{"formula": "Ag3Sn2Si3P6", "sg": "I-43m", "xc": "r2SCAN", "mean longitudinal polar phonon [meV]": 20}
{"formula": "SrLaAgSe2S", "sg": "Cmcm", "xc": "r²SCAN+rVV10 and r²SCAN", "mean longitudinal polar phonon [meV]": 25}
{"formula": "LaInS3", "sg": "#62", "xc": "r2SCAN", "mean longitudinal polar phonon [meV]": 34}
{"formula": "BiInS3", "sg": "#11", "xc": "r²SCAN+rVV10 and r²SCAN", "mean longitudinal polar phonon [meV]": 30}
{"formula": "Ag2MgGeTe4", "sg": "#121", "xc": "r²SCAN+rVV10 and r²SCAN", "mean longitudinal polar phonon [meV]": 24}
{"formula": "ordered BaAgAs0.5P0.5", "sg": "#187", "xc": "r²SCAN+rVV10 and r²SCAN", "mean longitudinal polar phonon [meV]": 22}
{"formula": "germanium monoxide", "sg": "#29", "xc": "r²SCAN+rVV10 and r²SCAN", "mean longitudinal polar phonon [meV]": 67}
{"formula": "BaCuSi2P3", "sg": "#11", "xc": "r2SCAN", "mean longitudinal polar phonon [meV]": 22}
{"formula": "Ca3SbN", "sg": "#221", "xc": "r2SCAN", "mean longitudinal polar phonon [meV]": 39}
{"formula": "Mg2ZnS3", "sg": "#9", "xc": "r2SCAN", "mean longitudinal polar phonon [meV]": 49}
{"formula": "SrGeOSe2", "sg": "#19", "xc": "r2SCAN", "mean longitudinal polar phonon [meV]": 24}
{"formula": "foordite (tin niobate)", "xc": "r2SCAN", "mean longitudinal polar phonon [meV]": 65}
{"formula": "MgZrN2", "sg": "I41/amd", "xc": "r2SCAN", "mean longitudinal polar phonon [meV]": 81}
{"formula": "BaSrAs2", "sg": "P-62m", "xc": "r²SCAN+rVV10 and r²SCAN", "mean longitudinal polar phonon [meV]": 21}
{"formula": "ordered GeSe1.5S0.5", "sg": "#8", "xc": "r²SCAN+rVV10 and r²SCAN", "mean longitudinal polar phonon [meV]": 35}
{"formula": "InSiTe3", "sg": "#162", "xc": "r²SCAN+rVV10 and r²SCAN", "mean longitudinal polar phonon [meV]": 17}